## triclinic Li₂Ga₂SiGe₃O₁₂ (space group P1), using the Li₂Al₂SiGe₃O₁₂ cell parameters
DFT (PBE) results
remark: doubtful
mh* (harmonic average over directions): 3.760 m₀

## Zr2HfO6 (space group P-3m1), on the lattice of Zr2TiO6
DFT (PBE) results
mh* (harmonic average over directions): 0.711 m₀

## wurtzite SnC (space group P63mc), +1.5% biaxial strain in the (0001) plane, other dimensions held
PW91 results
mh* (harmonic average over directions): 0.164 m₀

## AlAsS2Se2 (space group P-4), -2% uniaxial strain along [110]
PBE+D3(BJ) results
remark: doubtful: the differences between the cells may be largely numerical noise or rounding
mh* (harmonic average over directions): 0.674 m₀

## rhombohedral ScInGa₂O₆ (space group R3)
DFT (PBEsol) results
remark: doubtful
mh* (harmonic average over directions): 1.951 m₀

## CsKAu2 (space group P4/mmm)
DFT (PBE) results
remark: doubtful: the gap is so narrow that the bands may be inverted
mh* (harmonic average over directions): 0.174 m₀

## trigonal ordered Cd₀.₅Zn₀.₅S (space group P3m1), +1.5% isotropic strain within the (112̄0) plane
DFT (LDA) results
mh* (harmonic average over directions): 0.430 m₀
E(ε) − E(0): 3.427 meV per atom
avg. in-plane stress (+ = tension): 1.719 GPa

## HfTiO4 (space group Pc), +0.5% uniaxial strain along [100]
DFT (PBE) results
remark: doubtful
mh* (harmonic average over directions): 3.078 m₀

## monoclinic AlNbO4 (space group C2/m)
DFT (PBE) results
remark: doubtful
mh* (harmonic average over directions): 3.060 m₀

## monoclinic Ta₃BiN₄O₄ (space group Cm)
rSCAN results
remark: doubtful
mh* (harmonic average over directions): 1.163 m₀

## Cs3AuS (space group P63/mmc)
rSCAN results
mh* (harmonic average over directions): 3.581 m₀

## trigonal ScLuO₃ (space group P3m1)
DFT (r2SCAN) results
mh* (harmonic average over directions): 0.925 m₀

## rhombohedral ScAlO₃ (space group R3c)
DFT (PBEsol) results
mh* (harmonic average over directions): 1.070 m₀

## cubic BaTiO₃ (space group Pm3̄m), +5.4% [001]/[110] shear strain
DFT (r2SCAN) results
mh* (harmonic average over directions): 0.602 m₀
E(ε) − E(0): 15.36 meV per atom
τ: 7.136 GPa

## trigonal ordered Mg₀.₂₅Zn₀.₇₅O (space group P3m1), ε_biax = +2% in the (0001) plane, all other strains zero
DFT (r2SCAN) results
mh* (harmonic average over directions): 0.744 m₀
avg. in-plane stress (+ = tension): 6.181 GPa

## Ge₄SSeTe₂, 2D slab
DFT (PBE) results
mh* (harmonic average over directions): 0.162 m₀